| Crystal | Symmetry | Case | Theory | Result |
|---|---|---|---|---|
| As4S4 | C2/c, no. 15 | sulfur-site phosphorus (PS) | the study of a defect (r²SCAN+rVV10, along one configuration coordinate) | total Huang-Rhys (HR) factor of the defect centre 14.6; acceptor emission bandwidth at RT 0.34 eV |
| NaCaSbTe3 | Imm2, no. 44 | - | HSE06 with spin-orbit coupling | theoretical E_gap 0.2 eV |
| monoclinic InSe | - | - | r²SCAN+rVV10 | atomic volume 27 A^3/atom |
| Ra3Mo2O9 | R-3c, no. 167 | - | r²SCAN+U | formation energy from the elements -2.7 eV/atom |
| BiFeCl4 | C2/m, no. 12 | - | HSE | theoretical minimum vertical gap between the valence and conduction bands 2.49 eV |
| BaTaO2N | Cmcm, no. 63 | - | r²SCAN+rVV10 | magnetic moment per atom 0.0 μB per atom |
| Nb4N5 | I4/m, no. 87 | - | r²SCAN | compression modulus 290 GPa |
| NaSr5Mn6O18 | P63/mcm, no. 193 | neutral vacancy on the oxygen sublattice (VO), O-rich | r²SCAN | defect formation energy 0.3 eV |
| CsHf4Ta2N9 | P-1, no. 2 | - | r²SCAN | atomic volume 17 A^3/atom |
| Bi2TeO6 | P212121, no. 19 | - | r²SCAN | theoretical density 7.83 g cm⁻³; decomposition energy ΔE_d (compound minus competing phases) -21 meV atom⁻¹; cohesion energy 3.91 eV/atom |
| LaNbO4 | I41/a, no. 88 | - | r²SCAN+rVV10 | formation energy from the elements -3.5 eV/atom |
| Nb9As4S8 | P-62m | - | B3LYP | atomic volume 19 A^3/atom |